Computed values

Q: What does DFT-PBE give for C substituting for N (site 4 of 4) in HfZr2N3 (P-3m1) (1 in 18)?
A: The density of states within about 0.4 eV of the Fermi level is 0.265 states/eV per atom.

Task: estimate the DFT-r2SCAN result for a neutral Al vacancy (12-fold site) in LuThAl6 (P-6m2) (24-atom cell).
Answer: density of states within about 0.4 eV of the Fermi level 0.344 states/eV per atom

Task: estimate the SCAN result for the neutral sulfur vacancy (site 3 of 6) in TiSnTaS6 (P3m1) (36-atom supercell).
Answer: density of states within about 0.4 eV of the Fermi level 0.258 states/eV per atom

Task: estimate the DFT-PBEsol result for a neutral Pt vacancy in Pt (Fm-3m) (27-atom cell).
Answer: density of states within about 0.4 eV of the Fermi level 1.514 states/eV per atom

Q: What does PW91 give for fcc Fe (Fm-3m)?
A: The density of states within about 0.4 eV of the Fermi level is 1.573 states/eV per atom, the spin polarisation near the Fermi level is 10.07 % and the largest spin moment on one atom is 0.960 μB.
Experimentally, Fe (Fm-3m) has an ordered moment of 0.7 μB (fcc, for Fe, metastable fcc phase).

Task: estimate the DFT-r2SCAN result for tungsten replacing hafnium (next to 6 Hf, 2 Y and 4 Zr) in YHf2Zr (Pmm2) (25% W-doped).
Answer: density of states within about 0.4 eV of the Fermi level 1.092 states/eV per atom

Q: What does DFT-PBEsol give for ThHf3Pd12 (P-3m1)?
A: The density of states within about 0.4 eV of the Fermi level is 0.181 states/eV per atom and the energy of mixing from ThPd3 and HfPd3 in the P63/mmc structure is 20.53 meV/atom.

Q: What does r2SCAN+SOC give for TaWN2 (Pmm2)?
A: The density of states within about 0.4 eV of the Fermi level is 0.367 states/eV per atom.

Q: What does PBE+SOC give for carbon replacing nitrogen in ZrN (I4/mmm) (25% C-doped, under -3% (001) epitaxial strain)?
A: The density of states within about 0.4 eV of the Fermi level is 0.267 states/eV per atom.

Q: What does DFT-PBE give for lithium replacing silver in AgO (P42/mmc) (25% Li-doped) (remark: doubtful: the average over energy may be far from the value at the Fermi level itself, and can even change the other way)?
A: The density of states within about 0.4 eV of the Fermi level is 0.357 states/eV per atom.

Q: What does revPBE give for Rh substituting for Fe in CoFe (R-3m) (1 in 16)?
A: The density of states within about 0.4 eV of the Fermi level is 1.209 states/eV per atom, the spin polarisation near the Fermi level is -41.35 % and the largest spin moment on one atom is 2.456 μB.

Q: What does rVV10 give for NbMoW2Se8 (Pmm2)?
A: The density of states within about 0.4 eV of the Fermi level is 0.368 states/eV per atom and the energy of mixing from NbW3Se8 and NbMo3Se8 in the Pmm2 structure is 0.890 meV/atom.

Q: What does DFT-PBE give for a tin substitutional in rhombohedral Bi (3.12% Sn-doped) (remark: doubtful)?
A: The density of states within about 0.4 eV of the Fermi level is 0.278 states/eV per atom.

Q: What does DFT-PBE give for Sn5Si9 (Cm)?
A: The density of states within about 0.4 eV of the Fermi level is 0.070 states/eV per atom.

Task: estimate the optB88-vdW result for indium replacing molybdenum (next to 6 Se) in NbMoSSe3 (P3m1) (on 1 of 6 sublattice sites).
Answer: density of states within about 0.4 eV of the Fermi level 0.576 states/eV per atom

Q: What does DFT-PBEsol give for molybdenum replacing titanium in Ti2NbCN2 (Immm) (25% Mo-doped)?
A: The density of states within about 0.4 eV of the Fermi level is 0.401 states/eV per atom.

Task: estimate the DFT-r2SCAN result for ordered Hf0.75Ti0.25N (Pmmm).
Answer: density of states within about 0.4 eV of the Fermi level 0.327 states/eV per atom

Q: What does LAK give for Ti2WGe6 (C222)?
A: The density of states within about 0.4 eV of the Fermi level is 0.311 states/eV per atom.

Task: estimate the vdW-DF-C09 result for a neutral Li-on-In antisite in Li3InGa (R3m) (35-atom cell).
Answer: density of states within about 0.4 eV of the Fermi level 0.220 states/eV per atom

Task: estimate the DFT-PBEsol result for a neutral Hf-on-Nb antisite in HfNbCN (R3m) (28-atom cell).
Answer: density of states within about 0.4 eV of the Fermi level 0.291 states/eV per atom

Q: What does DFT-PBE give for La4Al3FeO12 (Im-3m) (remark: doubtful)?
A: The density of states within about 0.4 eV of the Fermi level is 0.192 states/eV per atom and the spin polarisation near the Fermi level is -99.30 %.

Task: estimate the DFT-r2SCAN result for zirconium replacing tantalum (site 2 of 2) in Hf2Ta2NbC5 (Cm) (on 1 of 6 sublattice sites).
Answer: density of states within about 0.4 eV of the Fermi level 0.251 states/eV per atom

Q: What does PW91 give for tantalum replacing niobium in NbSiC2 (P63mc) (on 1 of 8 sublattice sites)?
A: The density of states within about 0.4 eV of the Fermi level is 0.392 states/eV per atom.

Task: estimate the r2SCAN+D3(BJ) result for neutral fluorine in an interstitial position in TaSnSe4 (P-3m1) (24-atom supercell).
Answer: density of states within about 0.4 eV of the Fermi level 0.275 states/eV per atom

Q: What does DFT-PBEsol give for bismuth replacing silicon (next to 2 Si, 4 Ti and 3 Zr) in ordered Zr0.5Ti0.5Si (Pmn21) (on 1 of 16 sublattice sites)?
A: The density of states within about 0.4 eV of the Fermi level is 0.409 states/eV per atom.

Q: What does DFT-PBE give for gold replacing cobalt in TaMoCo4 (F-43m) (on 1 of 16 sublattice sites)?
A: The density of states within about 0.4 eV of the Fermi level is 1.505 states/eV per atom.

Q: What does DFT-PBE give for RhCu (P-6m2)?
A: The density of states within about 0.4 eV of the Fermi level is 1.221 states/eV per atom, the spin polarisation near the Fermi level is -16.75 % and the largest spin moment on one atom is 0.345 μB.

Q: What does DFT-PBE give for vanadium replacing titanium (8-fold site) in Ti5Ge3 (P63/mcm) (10% V-doped)?
A: The density of states within about 0.4 eV of the Fermi level is 0.721 states/eV per atom.

Q: What does DFT-PBEsol give for a neutral Ti-on-V antisite in TiVGe4 (F222) (36-atom cell)?
A: The density of states within about 0.4 eV of the Fermi level is 0.428 states/eV per atom.

Task: estimate the DFT-PBEsol result for Si5C3Ge2 (Cm).
Answer: density of states within about 0.4 eV of the Fermi level 0.132 states/eV per atom

Task: estimate the DFT-PBEsol result for a neutral cobalt-on-chromium antisite (next to 1 Co and 3 Ni) in Cr2CoNiSb2 (R3m) (24-atom supercell).
Answer: density of states within about 0.4 eV of the Fermi level 0.959 states/eV per atom, spin polarisation near the Fermi level 51.94 %, net spin moment of the cell 21.51 μB and largest spin moment on one atom 2.926 μB

Task: estimate the DFT-PBEsol result for copper replacing iron in a sheet of FeBr2 (8.33% Cu-doped).
Answer: density of states within about 0.4 eV of the Fermi level 0.851 states/eV per atom, spin polarisation near the Fermi level -93.18 %, net spin moment of the cell 45 μB and largest spin moment on one atom 3.408 μB